{"formula": "tetragonal LaCo2Zn9", "sg": "#141", "xc": "r2SCAN", "abs(CQ) for Co [MHz]": 58.7, "maximum cobalt nuclear quadrupole resonance (NQR) frequency [MHz]": 12.3}